Simulation summary

Crystal  Space group  System  Method  Remark  Result
clean Si(001)-(2×1) under +3.0% biaxial strain  -  reaction Pb (adatom) + Si (top layer) → Pb (top layer) + Si (adatom) (an adatom's exchange into the top layer), 2.51 nm² surface cell  r²SCAN+rVV10  -  change in zero-point energy on reaction -0.01 eV
unsupported (210) nanosheet of 9 cation layers taken from cubic rock-salt MgO (Fm-3m)  -  clean surface  r²SCAN+rVV10  not checked against measurements; the k-mesh can miss a band edge  average bulk-based EA of the two surfaces -0.11 eV
ordered Hf₀.₅Zr₀.₅O₂  Pc  Ge_Hf defect, polar orthorhombic phase, Hf and Zr in alternate (001) planes, charge +1, spin 1/2, about C1 symmetry, nucleus: Ge with 6 O at 1.89 to 1.98 Å, part of the defect, 1.89 Å from the atom with the most spin  hybrid DFT (HSE06)  the isotropic part lacks core polarization  smallest-magnitude principal value of the ⁷³Ge hyperfine tensor 15.3 MHz; principal HFCC A(⁷³Ge), intermediate in magnitude 15.9 MHz; largest-magnitude principal value of the ⁷³Ge hyperfine tensor 16.9 MHz
mono-F-terminated Si(100)-(2×1) (one F bonded to each dimer atom)  -  etch step (*Ge)(*Si)SiF2 → the surface without it + SiF2(g) (SiF2 leaving; once the site has reacted with 1 F2; Ge in place of one of the site's Si neighbours), 1.18 nm² surface cell  HSE06-D3(BJ)//r²SCAN+rVV10 with a ωB97M-V cluster correction  r2SCAN+rVV10 missed its lab check on barriers; no saddle was found  energy barrier 2.95 eV; effective barrier including desorption, defined as the largest rise from any state to a later state 2.95 eV
pristine GaAs(001) c(4×4)β  -  reaction Zn(C2H5)2(g) → ZnC2H5* + C2H5* (dissociative adsorption) at the two atoms of one dimer (bare As and bare As), dimer at the centre of its block, simulation cell of 1.28 nm²  r²SCAN+rVV10  this method missed its lab check on barriers; other bonds change too; the saddle covers only part of the step  Ea (relative to the adsorbed state) 1.36 eV; TS energy vs. separated reactants 0.74 eV
wurtzite GaN  P6₃mc  (F_N–F_N) defect complex, charge 0, atom: Ga with 1 F at 1.91 Å, 2 N at 1.95 Å and 1 Ga at 2.45 Å, 1.9 Å from the defect  HSE06 ΔSCF on r²SCAN geometries  such values missed their lab check, which had only other elements  Ga 2p core-level shift (CLS) referenced to the ideal bulk crystal -0.23 eV
the gas-phase ion-pair formation e⁻ + BH2Me → BH2⁺ + CH3⁻ + e⁻  -  -  ωB97M-V//ωB97X-D3(BJ)  not checked against measurements  thermochemical threshold Eth(0 K) 12.68 eV
hydroxylated hexagonal La₂O₃(0001) (10.0 OH/nm²)  -  S atom (in C2H5S; bonded to C, and to La of the surface; accepting 4 H bonds from O) of reacted EtSH (split into C2H5S (on La) and H (on O)), surface coverage 0.83 nm⁻²  r²SCAN ΔSCF on r²SCAN+rVV10 geometries  its lab check passed, but had no case like this; one of several forms of this termination; the surface is metastable, as it has a lower form; other products may be lower; a little less sure, as it converged slowly  S 2p3/2 XPS binding energy referred to the vacuum level of the surface before adsorption and calibrated to a single measured peak 164.84 eV
θ-CuAl2  I4/mcm  Cr on Cu's site  DFT (r2SCAN)  not checked against measurements  lowest eigenvalue of the elastic dipole tensor (positive for lattice expansion) 2.6 eV; second-largest principal component of the elastic dipole tensor (positive if the defect expands the lattice) 3.9 eV; P1 (elastic dipole principal values ordered P1 ≥ P2 ≥ P3, positive for dilatation of the crystal) 3.9 eV
monoclinic HfO₂  P2₁/c  Na_Hf defect, total magnetization (μB): 1 for q = 0, 0 for q = -1, metastable minimum for q = 0  DD-r²SCAN  such values missed their lab check  vertical emission energy for radiative electron capture at charge state 0 3.50 eV
initially bare TiN(100), after adsorbing 1.4 F per nm²  -  0.71 nm² cell  r²SCAN+rVV10  from a provisional projection  ⟨ICOHP⟩ of F–Ti bonds, added F bound to 1 Ti -5.68 eV; avg. F-Ti bond order from ICOBI, added F on 1 Ti 0.79
the aqueous oxidation of the Si-Ge bond of SiH2(GeH3)-GeH3 (a cluster model of SiGe) by peracetic acid with HF  -  3 further explicit waters, etchant at 1 mol/L, its parts already together, one-step oxidation  PBE0-D3(BJ)/SMD//B3LYP-D4  this method missed its lab check; the change with temperature is unreliable; ωB97M-V's barriers for Ge and SiGe are far above those from measured etch rates  log10(k_Eyring/s⁻¹) per bond at 80 °C with 1 mol/L pre-associated etchant -4.4